Computed values

r²SCAN gives monoclinic Sr-Au-Al compound SrAu₂Al₃ (C2/m, no. 12) an Au 5d orbital occupancy per atom of 9.6, a gold 5d band centre (filled states only, Fermi level at zero) of -5.54 eV, an Al 3p orbital occupancy per atom of 2.5 and an aluminum 3p band centre (filled states only, Fermi level at zero) of -3.35 eV.
r²SCAN predicts that tetragonal K-Ga compound K₂Ga₃ (I4/mmm, no. 139) has a bulk modulus B_0 of 27 GPa.
r²SCAN gives orthorhombic La₄CO₃ (Cmmm, no. 65) a reflectance dip wavelength of 410 nm and a R at the reflectance dip of 10 %.
r²SCAN gives monoclinic Pd₈SiBi₂ (C2/m, no. 12) a ΔE_f of -0.33 eV/atom.
r²SCAN gives tetragonal La₂Pt₄Si₃Sb (P4̄m2, no. 115) a nearest-neighbour Pt–Si distance of 2.43 angstrom, a nearest-neighbour Pt–Sb distance of 2.60 angstrom and a nearest-neighbour La–Pt distance of 3.29 angstrom.
r²SCAN predicts that AgNpZrS4 (Imma) has a nearest-neighbour Zr–S distance of 2.56 angstrom, a nearest-neighbour Ag–S distance of 2.57 angstrom and a nearest-neighbour Np–S distance of 2.76 angstrom.
r²SCAN predicts that tin-119 Mössbauer spectra of orthorhombic Pt-Sn compound PtSn₄ (Ccce, no. 68) has a Sn isomer shift δ (vs. CaSnO₃ or SnO₂) of 2.39 mm/s, a quadrupole splitting ΔE_Q of Sn of -0.25 mm/s, a V_zz(Sn) of 2.82 ×10²¹ V/m² and an EFG asymmetry parameter η at the Sn site of 0.71.
r²SCAN predicts that monoclinic scandium rhodium iridium boride (Sc₂Rh₃Ir₃B₄) (P2/m, no. 10) has a B 2p orbital occupancy per atom of 2.5 and a boron 2p band centre (filled states only, Fermi level at zero) of -5.28 eV.
r2SCAN+rVV10 gives monoclinic barium palladium bismuth antimonide (Ba₂Pd₆BiSb) (C2/m, no. 12) a Ba 5p orbital occupancy per atom of 6.0, a barium 5p band centre (filled states only, Fermi level at zero) of -13.64 eV, a Pd 4d orbital occupancy per atom of 9.5, a palladium 4d band centre (filled states only, Fermi level at zero) of -2.78 eV, a Bi 6s orbital occupancy per atom of 1.7 and a bismuth 6s band centre (filled states only, Fermi level at zero) of -11.61 eV.
r2SCAN+rVV10 gives rhombohedral palladium aluminum telluride (PdAlTe₂) (R3m, no. 160) a mean atoms-in-molecules (AIM) basin volume for Pd of 21.9 Å^3, a mean atoms-in-molecules (AIM) basin volume for Al of 7.6 Å^3 and a mean atoms-in-molecules (AIM) basin volume for Te of 36.1 Å^3.
r²SCAN gives Ca8NiAu2 (C2/m) a shear modulus μ of 9.2 GPa, a Young's modulus (Y) of 25.0 GPa, a Poisson's ratio σ of 0.35, a density ρ of 3.48 g/cm3, a bulk modulus (K) of 28.4 GPa and a universal anisotropy index A^U of 2.9.
r²SCAN predicts that tetragonal La₂Ir₄AsP₃ (P4̄m2, no. 115) has an average interband ε₂ between 800 and 2500 nm of 23.
r2SCAN+rVV10 gives tetragonal C₂₄H₂₈LiN₈PrS₄ (I4̄, no. 82) a Pr 5d orbital occupancy per atom of 1.5, a praseodymium 5d band centre (filled states only, valence band top at zero) of -2.01 eV, a C 2p orbital occupancy per atom of 2.7, a carbon 2p band centre (filled states only, valence band top at zero) of -5.37 eV, a N 2p orbital occupancy per atom of 3.6 and a nitrogen 2p band centre (filled states only, valence band top at zero) of -4.31 eV.
r2SCAN+rVV10 predicts that monoclinic thallium yttrium actinium sulfide (Tl₂YAcS₄) (P2/m, no. 10) has a Tl 6s orbital occupancy per atom of 1.9, a thallium 6s band centre (filled states only, valence band top at zero) of -4.40 eV, a Tl 6p orbital occupancy per atom of 0.9, an Y 4d orbital occupancy per atom of 1.7, an Ac 6d orbital occupancy per atom of 1.8 and an Ac 5f orbital occupancy per atom of 0.5.
r²SCAN gives cubic Na₃SbO₃ (I4̄3m, no. 217) a computed energy gap of 3.41 eV.
r²SCAN gives RbRa2BiO5 (Immm) a hull distance of 0.0 meV/atom, a crystal binding energy relative to isolated atoms of 4.20 eV/atom, a density ρ of 7.59 g/cm3 and a DFT+SOC formation energy of -1.908 eV/atom.
r2SCAN+rVV10 gives triclinic rhenium fluoride (ReF₇) (P1̄, no. 2) a volume of 12.6 Å³/atom.
r²SCAN predicts that monoclinic Bi₆MgO₇(PO₄)₂ (C2, no. 5) has a b-axis hole mass m_h,b of 10 m_0, an effective hole mass along a direction 6° from the a axis of 14 m_0 and an effective hole mass along a direction tilted 6° from the normal to the a–b plane of 42 m_0.
r2SCAN+U+rVV10 predicts that monoclinic rubidium vanadium chloride (Rb₂V₃Cl₈) (C2/m, no. 12) has a b-axis hole mass m_h,b of 7.2 m_0.
r²SCAN predicts that rhombohedral Y-Zr-Ir compound Y₃ZrIr₈ (R3m, no. 160) has an elastic constant C11 of 378 GPa, an elastic constant C12 of 157 GPa, an elastic constant C13 of 148 GPa, an elastic constant C33 of 370 GPa, an elastic constant C44 of 84.8 GPa and an elastic constant C14 of -17.8 GPa.
r2SCAN with spin–orbit coupling gives AlPSe3S (P1) a spin splitting ΔE_VB of 6 meV, a valence-band spin-splitting coefficient α of 0.14 eV Å, a conduction band spin-splitting energy of 1 meV and a conduction-band spin-splitting coefficient α of 0.05 eV Å.
r2SCAN+rVV10 gives monoclinic Pb₂(CN₂)Br₂ (C2/m, no. 12) a volume of 22.8 Å³/atom.
r²SCAN predicts that tetragonal Y-Ag compound Y₄Ag (I4/mmm, no. 139) has a d ln M/d ln V of 0.05 and a bulk modulus (K) of 46.0 GPa.
r2SCAN+rVV10 gives orthorhombic thorium telluride (ThTe₃) (Cmcm, no. 63) a volume of 36.5 Å³/atom.
r2SCAN+rVV10 gives Th2PuSe3 (P-3m1) a Se 4p orbital occupancy per atom of 4.2 and a selenium 4p band centre (filled states only, Fermi level at zero) of -4.90 eV.
r²SCAN gives cubic Co-Ir compound CoIr₇ (Fm3̄m, no. 225) a nearest-neighbour Co–Ir distance of 2.70 angstrom and a nearest-neighbour Ir–Ir distance of 2.70 angstrom.
r²SCAN predicts that orthorhombic Ca-Ag-Al compound Ca₄AgAl₃ (Pmm2, no. 25) has an imaginary part of the dielectric constant due to interband transitions at 0.5 eV of 50, an imaginary part of the dielectric constant due to interband transitions at 0.75 eV of 40, an imaginary part of the dielectric constant due to interband transitions at 1 eV of 33, an imaginary part of the dielectric constant due to interband transitions at 1.25 eV of 22, an imaginary part of the dielectric constant due to interband transitions at 1.5 eV of 17 and an imaginary part of the dielectric constant due to interband transitions at 2 eV of 11.
r²SCAN predicts that tetragonal rhodium gold germanide (Rh₂AuGe) (P4/mmm, no. 123) has a volume of 14.8 Å³/atom.
r2SCAN+rVV10 gives monoclinic rubidium cerium protactinium selenide (Rb₂CePaSe₄) (P2/m, no. 10) an abs(m_spin) on Ce (SOC) of 1.11 Bohr magnetons, an abs(m_spin) on Pa (SOC) of 1.26 Bohr magnetons and a net spin magnetisation including spin-orbit coupling of 2.89 μB per formula unit.
r²SCAN gives orthorhombic Ta-Ir-Au compound TaIrAu (Imm2, no. 44) a density of states at the Fermi energy including spin-orbit interaction of 0.46 per eV per atom.
r2SCAN+U gives triclinic Na₂Co(SeO₄)₂·2H₂O (P1̄, no. 2) a first-order pressure coefficient of the electronic gap of -1.8 meV/GPa, a computed hydrostatic deformation potential of the gap (dE_g/dlnV) of 0.09 eV, a computed V(∂E_g^dir/∂V) of 0.18 eV, a d ln M/d ln V of -0.01 and a bulk modulus (K) of 47.0 GPa.
r²SCAN gives ScHf2Zr4 (R-3m) a nearest-neighbour Hf–Zr distance of 3.13 angstrom and a nearest-neighbour Sc–Sc distance of 3.23 angstrom.